Calculated properties

Formula; Space group; Functional; Heat of formation [eV/atom]; observed
cubic Th3Pt3Sb4; I-43d; DFT (PBE); -1.14; -
Li4CaCdO4; P-3m1; r2SCAN+rVV10; -2.10; -
Cs4Na2Tl2Pb7; C2; r2SCAN meta-GGA; -0.29; -
rhombohedral K2RuSbO6; R-3; r2SCAN meta-GGA; -1.56; -
cubic Cs2KCrCl6; Fm-3m; r2SCAN+U; -1.99; -
Ra2FePdO6; R3m; r2SCAN+U; -1.90; -
tetragonal EuZn2Si2; I4/mmm; r2SCAN meta-GGA; -0.42; -
rhombohedral palladous chloride; R-3m; r2SCAN+rVV10; -0.64; PdCl2 (phase not stated): formation enthalpy -171.5 kJ/mol (298 K)
orthorhombic NaTlCrCl4; Pmmm; r2SCAN meta-GGA; -1.41; -
orthorhombic ordered Li3Sb0.4As0.6; Cmcm; r2SCANh; -0.80; -
monoclinic PaMnSi2; C2/m; r2SCAN meta-GGA; -0.48; -
hexagonal Ta3N2; P6_3/mcm; r2SCAN meta-GGA; -0.88; -
trigonal La2PtO2; P-3m1; HSE06 hybrid DFT; -2.65; -
tetragonal ordered Ba0.5Sr0.5Mn2N2; P4/mmm; r2SCAN meta-GGA; -0.65; -
CuAuO2; P63/mmc; r2SCAN meta-GGA; -0.49; -
trigonal Rb6SnI10; P-31c; r2SCAN+rVV10; -1.32; -